Simulation summary

SnPb2SSeTe in Amm2 | DFT (PBEsol) (remark: doubtful: the cell and its end members may not have kept one structure) | excess enthalpy over a mechanical mixture of I4mm Pb3SSeTe and I4mm Sn3SSeTe: -3.685 meV atom⁻¹
Sn5PbS2Se2Te2 in Amm2 | DFT (r2SCAN) (remark: doubtful: the cell and its end members may not have kept one structure) | excess enthalpy over a mechanical mixture of I4mm Pb3SSeTe and I4mm Sn3SSeTe: -4.940 meV atom⁻¹